compound & symmetry & system & theory & remark & ΔE_sub [eV] \\
\hline
GeSnO4 & Cmmm & Bi substituting for Ge, 1 in 4 & DFT (PBE) & - & 2.5 \\
trigonal ordered Hf0.5Ti0.5Se2 & No. 164 & Sb_Ti, 1 in 4 & DFT (PBE) & doubtful: it includes the strain energy of another functional's geometry & 3.1 \\
tetragonal ordered Mg0.5Zn0.5O & No. 123 & Cu_Zn, under -1.5% of biaxial strain in the (001) plane, 1 in 8 & DFT (LDA) & doubtful: it includes the strain energy of another functional's geometry & 2.3 \\
hexagonal TaAsCl & No. 187 & S_Cl, 1 in 8 & DFT (LDA) & doubtful: it includes the strain energy of another functional's geometry & -0.7 \\
tetragonal ordered ZrGe0.5Si0.5O4 & No. 115 & Al_Zr, 1 in 4 & DFT (r2SCAN) & doubtful: it includes the strain energy of another functional's geometry & 3.9 \\
CuAl2S4 & - & Zn_Al (4-fold site) in a sheet, 1 in 8 & AM05 & doubtful: it includes the strain energy of another functional's geometry & -0.2 \\
monoclinic ZnN2H4Se & No. 4 & Cu_Zn, 1 in 4 & DFT (r2SCAN) & doubtful: the cell isn't fully relaxed & 1.9 \\
ScHf5 & P-62m & Zr substituting for Sc, 1 in 6 & PET-MAD-S 1.6 (machine-learned potential) & - & 0.0 \\
tetragonal TiNbAl6 & No. 123 & Cd_Al (next to 8 Al and 4 Nb), 1 in 24 & vdW-DF-C09 & doubtful: it includes the strain energy of another functional's geometry & 1.2 \\
trigonal MoPb2 & No. 153 & P_Pb, 1 in 18 & DFT (PBE) & doubtful: it includes the strain energy of another functional's geometry & -1.2 \\
Zn$_3$CoO$_4$ & Pm, #6 & boron-for-zinc substitution (site 3 of 3), sublattice concentration 1/12 & DFT (PBE) & doubtful: it includes the strain energy of another functional's geometry & -0.5 \\
rock-salt lanthanum monotelluride & No. 225 & Br_Te, 1 in 16 & rSCAN & doubtful: it includes the strain energy of another functional's geometry & 0.7 \\
rhombohedral ordered Mg0.8Zn0.2O & No. 166 & Ga_Zn, 1 in 4 & SevenNet-l3i5 (machine-learned potential) & - & 1.3 \\
fluorite-type CoSi2 & Fm-3m & Ga substituting for Si, 1 in 16 & DFT (PBE) & doubtful: it includes the strain energy of another functional's geometry & 0.7 \\
rhombohedral ordered Si0.5Ge0.25Sn0.25 & No. 160 & Ga_Sn, 1 in 7 & PET-OMAD-S (machine-learned potential) & - & -0.2 \\
orthorhombic copper silver sulfide & No. 63 & Zn_Cu, 1 in 8 & LAK & doubtful: it includes the strain energy of another functional's geometry & 0.5 \\
monoclinic ordered Ta0.25Nb0.75Sb & No. 8 & Ti_Nb (site 2 of 4), 1 in 12 & DFT (r2SCAN) & doubtful: it includes the strain energy of another functional's geometry & -0.5 \\
MgYAg & P31m & Ca substituting for Y, 1 in 9 & vdW-DF2 & doubtful: it includes the strain energy of another functional's geometry & -0.2 \\
monoclinic ordered Ge0.75Si0.25 & No. 8 & Bi_Ge (site 9 of 9), 1 in 27 & PET-MAD-S 1.6 (machine-learned potential) & - & 1.2 \\
orthorhombic ordered W0.75Mo0.25Se2 & No. 25 & Cl_Se (site 3 of 4), 1 in 16 & PET-OMat-S+D3(BJ) (machine-learned potential) & - & 0.3 \\
TaMoS2Se2 & P-6m2 & Bi substituting for Ta, 1 in 4 & r²SCAN+rVV10 & doubtful: it includes the strain energy of another functional's geometry & 4.9 \\
monoclinic ordered Sb2Se0.5S2.5 & No. 11 & P_Se, 1 in 4 & DFT (r2SCAN) & doubtful: it includes the strain energy of another functional's geometry & 1.8 \\
monoclinic ordered TaAs0.75P0.25 & No. 5 & Ge_As (site 2 of 2), 1 in 12 & DFT (r2SCAN) & doubtful & 1.1 \\
InZnScO$_4$ & R3m, #160 & boron-for-zinc substitution, sublattice concentration 1/4 & DFT (r2SCAN) & - & 0.2 \\